With optB88-vdW, we obtain for PtAuAl4 (P4/mmm) (remark: doubtful: the k-mesh, or the interpolation on it, may be too coarse) a highest zone-center phonon frequency of the computed cell of 320.4 cm-1.

Calculations on triclinic Si₄Sn₃Ge (#1) with PET-OMAD-S (machine-learned potential) yield a highest zone-center phonon frequency of the computed cell of 469.4 cm-1 and a mixing energy relative to SiGe and SiSn in the C2/c structure of 12.58 meV per atom.